Within harmonic transition-state theory on optB88-vdW//rev-vdW-DF2, the reaction CN* → C* + N* on N-terminated ε-TaN(10-11) (remark: the same calculation in rev-vdW-DF2 missed its lab check on barriers) is found to have a log10 of the forward rate constant in s⁻¹ at 200 °C of -9.8, a log10 of the forward rate constant in s⁻¹ at 300 °C of -5.8, a log10 of the forward rate constant in s⁻¹ at 400 °C of -3.0 and a log10 kb (s⁻¹ per site, unit coverages) at 300 °C of -5.7.